DFT results

Task: estimate the HSE06 result for N on Al's site in wurtzite AlN in P63mc (charge +3, spin 1/2, about Cs symmetry, nucleus: Al with 4 N at 1.88 to 1.91 Å, 4.77 Å from the atom with the most spin, mean of 2 alike) (remark: the isotropic part lacks core polarization).
Answer: aluminum-27 A-tensor principal value closest to zero 0.82 MHz, principal ²⁷Al hyperfine coupling of second-largest magnitude 0.92 MHz and largest-magnitude principal component of A(²⁷Al) 1.51 MHz

Q: What does HSE06 give for a vacancy of Al in theta-Al2O3 in C2/m (charge -1, spin 1, on the Al site with 4 O at a mean 1.77 Å, about C2h symmetry, nucleus: Al with 4 O at 1.75 to 1.80 Å, 4.33 Å from the atom with the most spin, mean of 4 alike) (remark: the isotropic part lacks core polarization)?
A: The aluminum-27 A-tensor principal value closest to zero is 0.16 MHz, the principal ²⁷Al hyperfine coupling of second-largest magnitude is 0.17 MHz and the largest-magnitude principal component of A(²⁷Al) is 0.61 MHz.